Simulation summary

crystal; space group; case; theory; result
C14H14N4O4; P-1, No. 2; at 1 gigapascals; r2SCAN+D3(BJ); "a-axis lattice constant 4.580 angstrom; lattice parameter b 8.384 angstrom; unit cell dimension c 8.668 angstrom; mass density 1.621 g/cc; mean nearest-neighbour distance 1.135 angstrom; longest O–neighbour distance in the first coordination sphere 1.222 angstrom"
C6I2N4Te2; P2_1/c, No. 14; at 6 gigapascals; r2SCAN+D3(BJ); "a-axis lattice constant 3.495 angstrom; lattice parameter b 7.323 angstrom; unit cell dimension c 16.20 angstrom; mass density 5.277 g/cc; mean nearest-neighbour distance 1.531 angstrom; average distance from the Te site to its 2 nearest neighbors 2.007 angstrom"